compound; symmetry; system; method; interatomic distance of the Zr-Zr neighbours stretched most by the load at 0% strain in shear [Å]; interatomic distance of the Zr-Zr neighbours stretched most by the load at 1.4% strain in shear [Å]; interatomic distance of the Zr-Zr neighbours stretched most by the load at 3.5% strain in shear [Å]; interatomic distance of the Zr-Zr neighbours stretched most by the load at 7% strain in shear [Å]; interatomic distance of the Zr-Zr neighbours stretched most by the load at 10.5% strain in shear [Å]; interatomic distance of the Zr-Zr neighbours stretched most by the load at 14% strain in shear [Å]
Zr; #194; in shear on (0001) along [1-100], other stresses relaxed; r²SCAN; 3.186; 3.207; 3.241; 3.300; 3.376; 3.460